K2Dy4Cu4S9 (space group C2/m) / r2SCAN shifted to the HSE06 gap / RI at 589 nm (vibration direction 21° from a) 2.61 / b-axis refractive index at 589 nm 2.64 / refractive index (589 nm, 41° from c) 2.78
La2PdN2 (space group I4/mmm) / r2SCAN shifted to the HSE06 gap / no(589 nm) 3.36 / RI at 589 nm (along c) 3.29
Na2CS3 (space group C2/c) / r2SCAN shifted to the HSE06 gap / refractive index (589 nm, 28° from c) 1.78 / b-axis refractive index at 589 nm 2.27 / RI at 589 nm (vibration direction 45° from a) 2.28
Rb2IClF6 (space group P1) / r2SCAN shifted to the HSE06 gap+SOC / RI at 589 nm (vibration direction 25° from a) 1.60 / refractive index (589 nm, 27° from c) 1.64 / refractive index n at 45° from [010] (λ = 589 nm) 1.70
Tl2CuCl3F (space group Cmmm) / r2SCAN shifted to the HSE06 gap / n (E ∥ a, λ = 589 nm) 1.98 / b-axis refractive index at 589 nm 2.19 / RI at 589 nm (along c) 2.17
C2H2Cu3I2N3 (space group P2/c) / r2SCAN+rVV10 shifted to the HSE06 gap / b-axis refractive index at 589 nm 2.10 / RI at 589 nm (vibration direction 33° from a) 2.15 / refractive index (589 nm, 49° from c) 2.24
FrMgVF6 (space group Imma) / r2SCAN+U shifted to the HSE06 gap / n (E ∥ a, λ = 589 nm) 1.52 / b-axis refractive index at 589 nm 1.50 / RI at 589 nm (along c) 1.52
Pb3SI3Br (space group P21/m) / r2SCAN+rVV10 shifted to the HSE06 gap / refractive index (589 nm, 7° from c) 2.74 / refractive index (589 nm, nearly ⊥ bc plane) 2.83 / b-axis refractive index at 589 nm 2.86
MgSiO3 (space group Pbcn) / r2SCAN shifted to the HSE06 gap / n (E ∥ a, λ = 589 nm) 1.63 / b-axis refractive index at 589 nm 1.62 / RI at 589 nm (along c) 1.62; vs experiment: MgSiO3 (enstatite): refractive index = 1.65 (approximate average index), refractive index = 1.66 (at 589 nm, single listed value)
Rb2PtI2Br4 (space group I4/mmm) / r2SCAN+rVV10 shifted to the HSE06 gap / no(589 nm) 2.50 / RI at 589 nm (along c) 3.02
BaSc2Ge3O10 (space group P21/m) / r2SCAN shifted to the HSE06 gap / b-axis refractive index at 589 nm 1.83 / refractive index (589 nm, 44° from c) 1.85 / RI at 589 nm (vibration direction 26° from a) 1.88
BaCr10O15 (space group Cmce) / r2SCAN+U shifted to the HSE06 gap / n (E ∥ a, λ = 589 nm) 1.83 / b-axis refractive index at 589 nm 1.28 / RI at 589 nm (along c) 1.66